## SiO2/Si(001) system with nitrogen incorporation, Si atom (bonded to 3 O at 1.61 to 1.63 Å and 1 Se at 2.22 Å; bonded to the added Se; 1.7 Å into the amorphous SiO2 from the interface) at an N dangling bond (backed by two Si) with Se in place of the N (charge 0; 2.1 Å into the amorphous SiO2 from the interface) in a stack
PBEsol ΔSCF on HSE06 geometries results
remark: atoms' shifts narrowly missed their lab check; one small model of the interface; the frozen core made Si's shifts 12% too large in test molecules
Si 2p core-level shift relative to the same atom in the defect-free structure: -0.02 eV
Si 2p core-level shift in the initial-state approximation, with respect to the same atom in the absence of the defect: 0.31 eV
core-hole screening contribution to the Si 2p shift with respect to the same atom in the absence of the defect: -0.33 eV